Si(100)-(2×1), with one NH2 and one H on each dimer, and every NH2 on the same side of the row, surface Si atom (bonded to H and 2 Si, and to O of the adsorbate; 1.6 Å below the adsorbate-free surface's top heavy atom) beside reacted H2O2 (split into H2O (with no bond to the surface) and O (on Si)), coverage 0.85 per nm² | r2SCAN ΔSCF on r2SCAN+rVV10 geometries (remark: other products may be lower) | Si 2p3/2 core-electron binding energy (CEBE) from the adsorbate-free substrate's vacuum level on a scale anchored to one measured line 104.57 eV | binding energy offset of the silicon 2p3/2 photoemission peak from the substrate's own peak 1.32 eV | Si 2p3/2 BE shift from the substrate line (initial-state part only) 0.66 eV | final-state term of ΔE_B(Si 2p3/2) relative to the substrate peak 0.66 eV
α-cristobalite SiO2(101) with 4.9 Si-CH3 per nm², surface Si atom (bonded to 3 O, and to O of the adsorbate; 2.3 Å below the adsorbate-free surface's top heavy atom) beside reacted N2O (turned into CH3N2O (with CH3 from the slab, on Si)), coverage 0.61 per nm² | r2SCAN ΔSCF on r2SCAN+rVV10 geometries (remark: its lab check passed, but had no case like this; other products may be lower) | Si 2p3/2 core-electron binding energy (CEBE) from the adsorbate-free substrate's vacuum level on a scale anchored to one measured line 107.54 eV | binding energy offset of the silicon 2p3/2 photoemission peak from the substrate's own peak 0.07 eV | Si 2p3/2 BE shift from the substrate line (initial-state part only) 0.13 eV | final-state term of ΔE_B(Si 2p3/2) relative to the substrate peak -0.06 eV